Calculated properties

Compound & Symmetry & Case & Functional & Remark & Result \\
\hline
substitutional Ru on Al sites at the Σ3 (111)[1-10] STGB in CsCl-structured RuAl & - & solute concentration per unit boundary area: 1.62 nm⁻² & r²SCAN & - & shortest Ru-Ru distance 2.64 Å; shortest Ru-Al distance 3.13 Å; Bader charge of the Ru solute -0.04 e; expansion normal to the boundary, relative to the clean one 0.06 Å \\
α-cristobalite SiO2(101) surface with 2.4 OSi(CH3)3 and 2.4 OH groups per nm² & - & surface Si atom (bonded to O and 2 C, and to O of the adsorbate; 1.4 Å below the adsorbate-free surface's top heavy atom) beside reacted CF3COOH (turned into C3H4F3O2 (with CH3 from the slab, on Si)), surface coverage 0.61 nm⁻² & HSE06 ΔSCF on r2SCAN+rVV10 geometries & its lab check passed, but had no case like this; one of several forms of this termination; other products may be lower & core-level Si 2p3/2 binding energy (from the vacuum level of the adsorbate-free surface, calibrated to one measured line) 106.50 eV; core-level Si 2p3/2 binding-energy shift (relative to the substrate's own line) -1.37 eV \\
Hf_S in free-standing monolayer 2H-MoS2 & - & - & r2SCAN+rVV10 & - & most stable charge with Fermi level in mid gap 0.00 e \\
clean (0001) facet of Ru & - & reaction C6H17N2Si* + H2 → SiMe2(NMe2)2 + H* at a full inhibitor layer of bis(dimethylamino)dimethylsilane (bound by SiMe2(NMe2)2 → SiC6H17N2* + ½ H2; 1.9 per nm²), 1.57 nm² periodic slab, gas held at 10 Pa & transition-state theory on optB88-vdW//r2SCAN+rVV10 & r2SCAN+rVV10 missed its lab check on layers' densities and losses; the loss may only thin the layer; the reference surface relaxed to a lower form & log10 of the net rate per site in s⁻¹, ignoring competing reactions (150 °C) -1.5; log10 of the net rate per site in s⁻¹, ignoring competing reactions (250 °C) -0.5; log10 of the net rate per site in s⁻¹, ignoring competing reactions (350 °C) 0.1; log10 of the net rate per site in s⁻¹, ignoring competing reactions (450 °C) 0.6 \\
atomic F adsorbed on Si(100)-(2×1), with one H on each dimer atom & - & coverage of 0.85 nm⁻² & r2SCAN+rVV10 & not checked against measurements; a bond of the surface opens & adsorption energy (negative if bound) -3.76 eV; adsorption energy (against half a free F2 molecule) -2.89 eV \\
Cu & Fm-3m, #225 & isotropic in-plane tensile strain, (110) orientation, out-of-plane lattice spacing optimized & r²SCAN & not checked against measurements; approximate; only a few wavevectors were tested & true stress at the first instability (an elastic one) 16.0 GPa; engineering biaxial strain at the first instability 7.3 % \\
unsupported 6-cation-layer HfO2 (001) slab cleaved from the tetragonal P42/nmc phase & - & Miller indices based on a 3.6 × 3.6 × 5.2 Å unit cell, each surface carrying 1 extra O in peroxide form per 25 Å² cell & HSE06 on r2SCAN+rVV10 geometries & not checked against measurements; it may have no barrier to the lower form; only metastable; the k-mesh can miss a band edge & electron affinity (from the bulk band edge, face with the higher vacuum level) 2.81 eV; electron affinity (from the bulk band edge, face with the lower vacuum level) 2.69 eV \\
gaseous CH2tBu & - & name: neopentyl radical & binary-encounter-Bethe (BEB) theory on Hartree-Fock orbitals with an ωB97M-V threshold & not checked against measurements & electron energy at the peak of the ionization cross section 75 eV \\
gas-phase dissociative ionization e⁻ + GeCl4(py) → GeCl4 + pyridine⁺ + 2 e⁻ & - & py: pyridine & PBE0-D3(BJ)//ωB97X-D3(BJ) & not checked against measurements & thermochemical threshold energy at 0 K 9.11 eV \\
acid hydrolysis of the Si–N bond of Si(OH)2-NH in the Si(OH)2NH(SiH2NH)3 ring (silicon nitride cluster model) with H3O⁺ in aqueous solution & - & 3 extra explicit H2O, [etchant] = 1 M, associative pathway & r2SCAN-D4/SMD//B3LYP-D4 & this method missed its lab check; the change with temperature is unreliable; ωB97M-V's Si-N barriers are far below those from measured etch rates & log10 of the Eyring rate per bond in s⁻¹ (80 °C, 1 mol/L of etchant) 5.0; log10 of the Eyring rate per bond in s⁻¹ (160 °C, 1 mol/L of etchant) 4.4 \\
Ag self-diffusion along the Σ5 (210)[001] symmetric tilt grain boundary in fcc Ag & - & - & RPBE & the same calculation in r2SCAN missed its lab check & migration barrier of the Ag vacancy (along [001]) 0.29 eV; migration barrier of the Ag self-interstitial (along [001]) 0.18 eV \\
P21/c Hf0.5Zr0.5O2 with 6.25% of the cations replaced by Si & - & epitaxially strained to the (001) plane of the polar phase at -3% biaxial strain, in its own lowest-energy orientation, single Hf15Zr15Si2O64 SQS & HSE06 on r2SCAN+rVV10 geometries & not checked against measurements; the monoclinic phase is strongly distorted & calculated band gap (counting any defect levels) 5.78 eV \\